DFT results

GeIrF8 (P-31m) by r2SCAN+rVV10 → calculated band gap 0.57 eV
Sr5V3O12F (strontium fluorovanadate) (P63/m) by GW (G0W0 from r2SCAN) → calculated band gap 6.86 eV
Mn3Zn3C (Pbcm) by PBEsol → calculated band gap 0.00 eV
Sc2SbNSe3 (P-3m1) by HSE06 → calculated band gap 1.20 eV
Cr4SeS5 (Iba2) by HSE06 → calculated band gap 1.13 eV
BaAgTe2 (C2/c) by r2SCAN → calculated band gap 0.44 eV
BiNi2MoO4NF2 (Cm) by HSE06 → calculated band gap 3.04 eV
Ca3Zn2S5 (Pnma) by r2SCAN → calculated band gap 2.75 eV
Sc2CrMoN5 (P-1) by r2SCAN → calculated band gap 0.67 eV
KFeO2 (potassium ferrite) (Fdd2) by r2SCAN → calculated band gap 2.18 eV
Ti2SnO6 (P42/mnm) by r2SCAN+rVV10 → calculated band gap 2.07 eV
monoclinic thallium gallium diselenide by r2SCAN+rVV10 → calculated band gap 1.52 eV; vs expt.: band gap = 1.93 eV
Mn7Fe16O32 (P-1) by HSE06 → calculated band gap 1.78 eV
Th5Ir2Pt2Cd (P2/m) by HSE06 → calculated band gap 0.00 eV
Ra2TiO4 (Pnma) by HSE06 → calculated band gap 5.32 eV
NaFe2O5 (Cmcm) by r2SCAN → calculated band gap 0.00 eV